{"compound": "InPdPt", "space_group": "C2/m, monoclinic", "system": "+1.8% [010]/[001] shear strain", "method": "PBEsol", "density of states within about 0.2 eV of the Fermi energy [states/eV per atom]": 0.331, "E_strain [meV per atom]": 1.102, "shear component of the stress tensor [GPa]": 1.218}
{"compound": "Mo2TiTaP4", "space_group": "Pmm2, orthorhombic", "method": "HSE06", "density of states within about 0.2 eV of the Fermi energy [states/eV per atom]": 0.253, "G_Hill [GPa]": 141.8, "Hill-averaged Young's modulus [GPa]": 348.0, "Poisson's ratio (Voigt–Reuss–Hill average)": 0.228, "aggregate compressional wave velocity VP [km/s]": 7.217, "polycrystalline transverse sound velocity [km/s]": 4.286}